Computed values

Crystal	Symmetry	Case	Functional	Remark	Result
polar orthorhombic (Pca21) HfO2 with Er on 18.8% of the cation sites and compensating vacancies on 4.69% of the O sites	-	stress-free, one quasi-random Hf26Er6O61 cell	r2SCAN+rVV10	the polar phase is strongly distorted	density 10.146 g/cm³; effective polar phonon frequency 263 cm⁻¹
P21/c phase of Hf₀.₅Zr₀.₅O₂	-	coherent with the (101) plane of the polar phase at +3% biaxial strain, in its own most stable orientation, one SQS supercell (Hf₁₆Zr₁₆O₆₄)	r2SCAN+rVV10	-	density 8.342 g/cm³; effective polar phonon frequency 354 cm⁻¹
polar orthorhombic ZrO₂ with Ge substituting for 6.25% of the cations	-	film orientation (001), 0% biaxial strain, Zr₃₀Ge₂O₆₄ simulation cell, one quasi-random structure	r2SCAN+rVV10	-	density 5.990 g/cm³; effective polar phonon frequency 291 cm⁻¹
wurtzite AlN with Mg on 16.7% of the cation sites and Ti on 16.7% of the cation sites	-	(0001) film at +1% biaxial strain, one quasi-random Al32Mg8Ti8N48 cell	r2SCAN+rVV10	-	density 3.290 g/cm³; effective polar phonon frequency normal to the c axis 615 cm⁻¹; c-axis effective polar phonon wavenumber 531 cm⁻¹
amorphous solid Ir₆₅Al₃₅	-	melt-quench model	PBEsol	a learned potential made the glass	density 15.4 g/cm³
solid Ga2(dmap)2(Me)4	-	molecular crystal, SG P21/c, 4 f.u./primitive cell, hypothetical packing from the In analog, disordered structure modeled as ordered	rev-vdW-DF2	-	density 1.382 g/cm³; length of the crystallographic unique axis 7.791 Å
monoclinic (P21/c) HfO₂ with La on 6.25% of cation sites and F on 3.12% of anion sites	-	fully relaxed Hf₃₀La₂O₆₂F₂ supercell, one special quasi-random structure	r2SCAN+rVV10	-	density 9.830 g/cm³; effective polar phonon frequency 327 cm⁻¹
wurtzite AlN co-doped with Ti on 2.08% of cation sites and C on 2.08% of anion sites	-	fully relaxed Al₄₇TiCN₄₇ supercell, one special quasi-random structure	r2SCAN+rVV10	-	density 3.294 g/cm³; effective polar phonon frequency normal to the c axis 677 cm⁻¹; c-axis effective polar phonon wavenumber 617 cm⁻¹
monoclinic (P21/c) Hf0.5Zr0.5O2 with Ga on 6.25% of the cation sites and compensating vacancies on 1.56% of the O sites	-	clamped to the polar phase's (001) plane at -1% biaxial strain, in its own lowest orientation, one quasi-random Hf15Zr15Ga2O63 cell	r2SCAN+rVV10	-	density 7.951 g/cm³; effective polar phonon frequency 349 cm⁻¹
Al₂Br₆(cr)	-	molecular crystal, sp. gr. P21/c, Z(primitive) = 2	rev-vdW-DF2	-	density 3.414 g/cm³; length of the crystallographic unique axis 6.920 Å; lowest Γ-point optical phonon wavenumber 28 cm⁻¹
amorphous Ti38B25N37	-	without spin	r2SCAN	not checked against measurements; a learned potential made the glass	density 4.27 g/cm³; density of states at the Fermi level 0.31 states/(eV atom)
cubic IrAl	Pm3̄m, No. 221	randomly distributed Al vacancies, concentration 12% on the aluminum sublattice, 6.1 per 100 sites overall	PBEsol	-	density 13.8 g/cm³; (V − V_perfect)/V_perfect at equal number of lattice sites (uncertainty ≥ 0.5 pp) -3.2 %
solid Cu(C8H5F3NO)2 (C8H5F3NO has SMILES [O-]C(=Cc1ccccn1)C(F)(F)F)	-	molecular crystal, sp. gr. P1̄, Z(primitive) = 2	rev-vdW-DF2	-	density 1.880 g/cm³; lowest Γ-point optical phonon wavenumber 23 cm⁻¹
tetragonal (P42/nmc) HfO2 with Ce on 12.5% of the cation sites, with the dopants clustered on neighbouring sites	-	stress-free, Hf28Ce4O64 cell	r2SCAN+rVV10	the tetragonal cell is distorted, and is tetragonal only on average	density 10.021 g/cm³
P42/nmc tetragonal ZrO₂:(Al,F), Al on 12.5% of cation sites, F on 6.25% of anion sites	-	fully relaxed Zr₂₈Al₄O₆₀F₄ supercell, one special quasi-random structure	r2SCAN+rVV10	the tetragonal cell is distorted, and is tetragonal only on average	density 5.765 g/cm³; effective polar phonon frequency 238 cm⁻¹
P21/c Hf₀.₅Zr₀.₅O₂ with 25% of the cations replaced by Ge	-	fully relaxed Hf₁₂Zr₁₂Ge₈O₆₄ supercell, one special quasi-random structure	r2SCAN+rVV10	the monoclinic phase is strongly distorted	density 7.522 g/cm³; effective polar phonon frequency 311 cm⁻¹
Pd2Si	P-62m	randomly placed interstitial O atoms, 3.2 per 100 lattice sites	PBEsol	many defects may have changed form on relaxing; a cell changed shape, which a film might not allow	density 9.44 g/cm³; (V − V_perfect)/V_perfect at equal number of lattice sites (uncertainty ≥ 0.5 pp) 2.3 %
wurtzite AlN with 8.33% Mg and 8.33% Zr on the cation sublattice	-	fully relaxed Al₄₀Mg₄Zr₄N₄₈ supercell, one special quasi-random structure	r2SCAN+rVV10	-	density 3.508 g/cm³; effective polar phonon frequency normal to the c axis 637 cm⁻¹; c-axis effective polar phonon wavenumber 544 cm⁻¹
solid Ga(tBu-dad)I2	-	molecules packed in space group P21, Z(primitive) = 2	rev-vdW-DF2	-	density 2.012 g/cm³; length of the crystallographic unique axis 10.707 Å
wurtzite AlN co-doped with Zn on 8.33% of cation sites and O on 8.33% of anion sites	-	fully relaxed Al₄₄Zn₄N₄₄O₄ supercell, one special quasi-random structure	r2SCAN+rVV10	-	density 3.518 g/cm³; effective polar phonon frequency normal to the c axis 646 cm⁻¹; c-axis effective polar phonon wavenumber 596 cm⁻¹
t-Hf₀.₅Zr₀.₅O₂:Ca (P42/nmc) with 6.25% Ca on the cation sublattice and 3.12% charge-compensating V_O on the O sublattice	-	coherent with the (111) plane of the polar phase at 0% biaxial strain, in its own most stable orientation, one SQS supercell (Hf₁₅Zr₁₅Ca₂O₆₂)	r2SCAN+rVV10	the tetragonal cell is distorted, and is tetragonal only on average	density 7.891 g/cm³; effective polar phonon frequency 223 cm⁻¹
wurtzite AlN with 4.17% Mg and 4.17% Ge on the cation sublattice	-	fully relaxed Al₄₄Mg₂Ge₂N₄₈ supercell, one special quasi-random structure	r2SCAN+rVV10	-	density 3.390 g/cm³; effective polar phonon frequency normal to the c axis 669 cm⁻¹; c-axis effective polar phonon wavenumber 615 cm⁻¹
Al-Ta co-doped m-HfO₂ (P21/c), 6.25 cat% Al and 6.25 cat% Ta	-	fully relaxed Hf₂₈Al₂Ta₂O₆₄ supercell, one special quasi-random structure	r2SCAN+rVV10	-	density 9.883 g/cm³; effective polar phonon frequency 343 cm⁻¹
polar orthorhombic (Pca21) Hf0.5Zr0.5O2 with Sc on 6.25% of the cation sites and compensating vacancies on 1.56% of the O sites	-	(111) film at +3% biaxial strain, one quasi-random Hf15Zr15Sc2O63 cell	r2SCAN+rVV10	-	density 7.714 g/cm³; effective polar phonon frequency 259 cm⁻¹
cubic NiSi₂	Fm3̄m, No. 225	randomly distributed Ni vacancies, concentration 17% on the nickel sublattice, 5.8 per 100 sites overall	PBEsol	-	density 4.56 g/cm³; (V − V_perfect)/V_perfect at equal number of lattice sites (uncertainty ≥ 0.5 pp) -2.8 %
t-ZrO₂:Ga (P42/nmc) with 6.25% Ga on the cation sublattice and 1.56% charge-compensating V_O on the O sublattice	-	coherent with the (001) plane of the polar phase at -1% biaxial strain, in its own most stable orientation, one SQS supercell (Zr₃₀Ga₂O₆₃)	r2SCAN+rVV10	-	density 6.083 g/cm³; effective polar phonon frequency 236 cm⁻¹
w-Zn₀.₆₇Mg₀.₃₃O with 4.17% Ce and 4.17% compensating vacancies on the cation sublattice	-	fully relaxed Zn₂₈Mg₁₆Ce₂O₄₈ supercell, one special quasi-random structure	r2SCAN+rVV10	-	density 4.776 g/cm³; effective polar phonon frequency normal to the c axis 411 cm⁻¹; c-axis effective polar phonon wavenumber 318 cm⁻¹
borophosphosilicate glass with three B and two P to 14 Si	-	-	r2SCAN+rVV10	the glass is a bond-switching model	density 2.26 g/cm³
polar orthorhombic (Pca21) HfO2 with Mg on 3.12% of the cation sites and compensating vacancies on 1.56% of the O sites	-	(001) film at -2% biaxial strain, one quasi-random Hf31MgO63 cell	r2SCAN+rVV10	-	density 10.578 g/cm³; effective polar phonon frequency 327 cm⁻¹
NiSi	Pnma	randomly placed Ni vacancies, 12.0 per 100 lattice sites, or 24% of the Ni sites	PBEsol	a cell changed shape, which a film might not allow	density 5.43 g/cm³; (V − V_perfect)/V_perfect at equal number of lattice sites (uncertainty ≥ 0.5 pp) -6.1 %
TiSi2	Cmcm	randomly placed Ti atoms on Si sites, 12.1 per 100 lattice sites, or 18% of the Si sites	PBEsol	a cell changed shape, which a film might not allow	density 4.28 g/cm³; (V − V_perfect)/V_perfect at equal number of lattice sites (uncertainty ≥ 0.5 pp) 3.3 %
La,Si-codoped polar orthorhombic (Pca2_1) ZrO₂ with La on 12.5% and Si on 6.25% of the cation sites and compensating vacancies on 3.12% of the O sites	-	fully relaxed Zr₂₆La₄Si₂O₆₂ supercell, one special quasi-random structure	r2SCAN+rVV10	the polar phase is strongly distorted	density 5.823 g/cm³; effective polar phonon frequency 270 cm⁻¹